Simulation summary

HSE06 gives Cu2GaAlTe4 (I-42m) a net spin moment of 0.0 μB per atom.
r2SCAN predicts that LiNbO3-type magnesium metagermanate has a net spin moment of 0.0 μB per atom.
r2SCAN predicts that wurtzite lithium fluoride (P63mc) has a net spin moment of 0.0 μB per atom.
r2SCAN predicts that NaMgPd2Sb2 (P-4m2) has a net spin moment of 0.0 μB per atom.
r2SCAN predicts that Ba2Sr2As2O (I4/mmm) has a net spin moment of 0.0 μB per atom.
r²SCAN+rVV10 gives Y3Ge3H2 (Cmcm) a net spin moment of 0.0 μB per atom.
r2SCAN gives Au2O8Sr5 (I4/mmm) a net spin moment of 0.0 μB per atom.
r2SCAN predicts that Cd2LaZn2 (I4/mmm) has a net spin moment of 0.0 μB per atom.
r²SCAN+rVV10 predicts that K3AuTe2 (R-3c) has a net spin moment of 0.0 μB per atom.
r²SCAN+rVV10 predicts that I3P12Y (P21/m) has a net spin moment of 0.0 μB per atom.
r2SCAN predicts that AlB (P63/mmc) has a net spin moment of 0.0 μB per atom.
r2SCAN gives BiCHf3 (Cmcm) a net spin moment of 0.0 μB per atom.
r2SCAN gives Li2TiO3 (lithium metatitanate) (Pmmn) a net spin moment of 0.0 μB per atom.
r2SCAN predicts that Ba2ZrTiO6 (P4mm) has a net spin moment of 0.0 μB per atom.
PBE gives RuTaTi2 (Fm-3m) a net spin moment of 0.0 μB per atom.
r2SCAN predicts that Cs2F6GaLi (R3m) has a net spin moment of 0.0 μB per atom.
r2SCAN gives Bi2O6PdZn (C2/c) a net spin moment of 0.0 μB per atom.
r2SCAN gives AgLiMoO4 (Imma) a net spin moment of 0.0 μB per atom.
r²SCAN+rVV10 gives ordered SrI0.5Cl1.5 (Pn-3m) a net spin moment of 0.0 μB per atom.
r2SCAN predicts that Al2Se4Sr (I422) has a net spin moment of 0.0 μB per atom.
r²SCAN+D4 predicts that BrNbSe (R3m) has a net spin moment of 0.0 μB per atom.
r²SCAN+rVV10 predicts that Tl3InBrCl3 (R3m) has a net spin moment of 0.0 μB per atom.
r²SCAN+D4 gives H5Li5O2 (I4/mmm) a net spin moment of 0.0 μB per atom.
HSE06 gives Ba2HfO6Sn (P4/mmm) a net spin moment of 0.0 μB per atom.
r2SCAN predicts that (NO2F)2(ClF) (Pm) has a net spin moment of 0.0 μB per atom.
r²SCAN+rVV10 predicts that BrF3Rb2 (C2/m) has a net spin moment of 0.0 μB per atom.
r2SCAN predicts that mackinawite (iron(II) sulfide) has a net spin moment of 0.0 μB per atom.
r2SCAN predicts that Ti5GaSb2 (I4/mcm) has a net spin moment of 0.0 μB per atom.
r²SCAN+rVV10 predicts that Au2Ba3F4 (I4/mmm) has a net spin moment of 0.0 μB per atom.
HSE06 predicts that As2BaInK (Ima2) has a net spin moment of 0.0 μB per atom.
r2SCAN predicts that MgSc2O4 (Pnma) has a net spin moment of 0.0 μB per atom.
r2SCAN predicts that KNa2O4P (I-42m) has a net spin moment of 0.0 μB per atom.